DFT results

With r2SCAN+rVV10, we obtain for an isolated slab with 2 metal-atom layers built from bulk ferroelectric Pca21 ZrO2 in the (111) orientation (c is the polar axis, 4 O per 46 Å² exchanged for F on each surface (2 F per O), faces assigned from the as-cleaved polarization) (remark: not checked against measurements; the film left that phase as it relaxed, and what it became depends on the search; the phase may yet survive in DFT) a mean bond length of F bound to 1 cation (at the polarization's positive face) of 1.88 Å, a mean Bader charge of F bound to 1 cation (at the polarization's positive face) of -0.65 e, a ⟨d_M–F⟩ for μ_2-F at the positive polar surface of 2.13 Å, a mean Bader charge of 2-coordinate fluorine at the positively polarised face of -0.73 e, a ⟨d_M–F⟩ for μ_3-F at the positive polar surface of 2.24 Å and a mean Bader charge of 3-coordinate fluorine at the positively polarised face of -0.79 e. With r2SCAN+rVV10, we obtain for a free-standing (111) film of 5 cation layers cut from monoclinic (P21/c) Hf0.5Zr0.5O2 (Hf and Zr in alternate planes, with 1 × (O replaced by 2 F) on each face per 49 Å² cell) (remark: not checked against measurements) a mean bond length of F bound to 1 cation (at the face with the lower vacuum level) of 1.92 Å, a mean Bader charge of F bound to 1 cation (at the face with the lower vacuum level) of -0.70 e, an average bond length d_avg of F coordinated to 2 metal atoms at the surface with lower E_vac of 2.14 Å, an average Bader charge of F bonded to 2 cations at the surface with the lower vacuum level of -0.76 e, an average bond length d_avg of O coordinated to 2 metal atoms at the surface with lower E_vac of 1.99 Å and an average Bader charge of O bonded to 2 cations at the surface with the lower vacuum level of -1.25 e. With r2SCAN+rVV10, we obtain for an isolated slab with 8 metal-atom layers built from bulk ferroelectric Pca21 HfO2 in the (011) orientation (c as the polar axis, 3 O removed from each side per 37 Å² cell, 2 F added for every O removed) (remark: not checked against measurements) a mean bond length of F bound to 1 cation (at the polarization's negative face) of 1.89 Å, a mean Bader charge of F bound to 1 cation (at the polarization's negative face) of -0.66 e, an average bond length d_avg of F coordinated to 2 metal atoms at the surface with negative polarization charge of 2.16 Å, an average partial charge (Bader) of F with cation coordination number 2 at the negative polar surface of -0.76 e, an average bond length d_avg of F coordinated to 3 metal atoms at the surface with negative polarization charge of 2.20 Å and an average partial charge (Bader) of F with cation coordination number 3 at the negative polar surface of -0.76 e.